DFT results

r²SCAN gives a (011̄2)-oriented Rh₂Ac₃ surface (No. 167) a vacuum work function of 2.5 eV. r²SCAN predicts that a (100)-oriented Cu₄MgY surface (No. 216) has a vacuum work function of 3.8 eV. r²SCAN gives a (123)-oriented Zn₄Au surface (No. 87) a vacuum work function of 4.2 eV. PBEsol predicts that a (112̄2)-oriented C14 Co₃Mo₂Si surface (spin polarization neglected) has a vacuum work function of 4.7 eV. r²SCAN predicts that a (001)-oriented Co₄LaCaGe₄ surface (No. 123) has a vacuum work function of 2.1 eV. r²SCAN predicts that a (210)-oriented CoMoP surface (No. 62) has a vacuum work function of 4.6 eV. RPBE predicts that the (102) surface of Pd₄S (tetrapalladium sulfide) (No. 114) has a vacuum work function of 4.8 eV. r2SCAN+rVV10 gives a (111)-oriented Ru₂ScSb surface (No. 225) a vacuum work function of 3.1 eV.